Calculated properties

IrAsTe in No. 29 by DFT (PBEsol) → k (193 nm) 2.484